Task: estimate the r2SCAN+rVV10 result for the etch step (*Si)SiCl3 + Cl2(g) → *SiCl + SiCl4(g) (Cl2 breaking the last Si-Si back bond; once the site has reacted with 2 Cl2; Ge in place of one of the site's Si neighbours) on Si(100)-(2×1), with one Cl on each dimer atom (1.18 nm² cell) (remark: includes the strain of a crowded layer).
Answer: zero-point contribution to the reaction energy with reactants and products both at infinite separation 0.05 eV

Task: estimate the r2SCAN-D4//ωB97X-D3(BJ) result for AlCl₂(OCH₂CF₃)(g) dissociating to AlCl₂(g) and OCH₂CF₃(g) (remark: not checked against measurements).
Answer: bond dissociation energy at 0 K 4.78 eV

Task: estimate the r2SCAN on r2SCAN+rVV10 geometries result for a C atom (bonded to O and 2 C, and to O of the surface) of intact adsorbed hexafluoroacetylacetone (enol) on clean m-HfO₂(-111) (coverage 0.76 per nm²) (remark: at best metastable, as a reacted form is lower).
Answer: ground-state q_Bader(C) 1.10 e, Bader atomic charge q(C) in the core-hole final state, hole charge counted -0.01 e and ΔN_Bader of the adsorbate (core-hole state minus ground state, overestimates charge transfer) 0.66

Q: What does HSE06 ΔSCF on r2SCAN+rVV10 geometries give for an O atom (bonded to H and C, and to Si of the surface) of intact adsorbed BuOH on amorphous SiO₂ after drying, with 1.4 free OH/nm² and exposed, strained Si centers (coverage 0.69 per nm²) (remark: its lab check passed, but had no case like this; one small patch, and a learned potential made the glass; the surface is metastable, as it has a lower form)?
A: The O 1s core-electron binding energy (CEBE) from the adsorbate-free substrate's vacuum level on a scale anchored to one measured line is 541.05 eV and the XPS chemical shift of O 1s from the substrate component is 2.89 eV.

Task: estimate the ωB97M-V//PBE0-D3(BJ) result for the gas-phase reaction BiH2(NEt2) → BiH2(NHEt) + C2H4 (remark: not checked against measurements).
Answer: molar enthalpy of reaction, Δ_rH_m, at 298 K 71.9 kJ mol⁻¹, Gibbs free energy change of the reaction at 298 K and 1 bar 22 kJ mol⁻¹, Gibbs free energy change of the reaction at 500 K and 1 bar -12 kJ mol⁻¹ and Gibbs free energy change of the reaction at 700 K and 1 bar -46 kJ mol⁻¹

Task: estimate the r2SCAN-D4/SMD//B3LYP-D4 with no outer waters and a literature proton hydration energy result for the aqueous half-reaction [Mn(HO2)2(H2O2)(OH)(H2O)2] + e⁻ ⇌ [Mn(HO2)3(H2O)3]⁻ (ligand, in any protonation state: peroxide) (remark: the same calculation in ωB97M-V/SMD missed its lab check; the method's mean absolute error on like measurements is 0.26 V).
Answer: standard half-cell reduction potential versus SHE -0.78 V

Q: What does harmonic transition-state theory on rev-vdW-DF2 give for the reaction Rh(Me-amd)(CO)2* + H* → Rh(CO)2* + HMe-amd* on Al/Rh-terminated RhAl(110) (HMe-amd: N,N'-dimethylacetamidine, Me-amd: N,N'-dimethylacetamidinate) (remark: this method missed its lab check on barriers; the saddle is only one stage's, and another may be higher; DFT didn't follow the whole path)?
A: The log10 of the forward rate constant in s⁻¹ at 200 °C, per site at unit coverages is 1.6, the log10 of the forward rate constant in s⁻¹ at 300 °C, per site at unit coverages is 3.7, the log10 of the forward rate constant in s⁻¹ at 400 °C, per site at unit coverages is 5.2 and the log10 of the reverse reaction rate per site in s⁻¹ at unit coverages and 300 °C is 3.9.

Q: What does DFT-r2SCAN give for oxygen-site nitrogen (NO) in cuprite Cu₂O (charge -1, Td symmetry, atom: the defect's N, with 4 Cu as neighbours)?
A: The Einstein frequency along the stiffest axis (all other atoms fixed) is 649 cm⁻¹, the Einstein wavenumber along the intermediate principal axis (all other atoms fixed) is 648 cm⁻¹ and the single-atom vibrational frequency in the softest direction with all other atoms frozen is 647 cm⁻¹.

Q: What does ωB97M-V with measured sublimation enthalpies give for conversion of one Ru(CO)₅(g) with 5 O₃(g) to Ru(s), releasing 5 CO₂(g) and 5 O₂(g) (remark: this method missed its lab check)?
A: The heat of reaction at 298 K (ΔH) is -22.50 eV.

Task: estimate the RPBE//rev-vdW-DF2 result for CH₃NCH* → CH₃NC* + H* on Al/Ir-terminated IrAl(110) (remark: not checked against measurements).
Answer: reaction energy for separately adsorbed reactants and products -0.48 eV

Task: estimate the r2SCAN ΔSCF on HSE06 geometries result for a C atom (bonded to 1 C at 1.53 Å and 3 Si at 1.92 to 2.03 Å; 0.8 Å from the defect's centre; 1.3 Å into the 4H-SiC from the interface at the Si face (0001) of 4H-SiC) at a regular C-C bond (charge +2; 1.2 Å into the 4H-SiC from the interface at the Si face (0001) of 4H-SiC) in a stack of 4H-SiC with SiO₂ films on its polar faces (model 4) (remark: atoms' shifts narrowly missed their lab check; one small model of the interface; a bond of the stack has broken; a final state kept from drawing electrons into an empty level).
Answer: XPS binding-energy shift of C 1s from the same atom's defect-free value 1.51 eV

Task: estimate the DFT-PBEsol result for a symmetric Σ5 [001] tilt grain boundary on the (310) plane of CsCl-type NiAl containing Ni in place of Al (1.29 solute atoms per nm²) (remark: not checked against measurements).
Answer: segregation energy at the most favorable site relative to the corresponding bulk NiAl site, negative if segregating -0.60 eV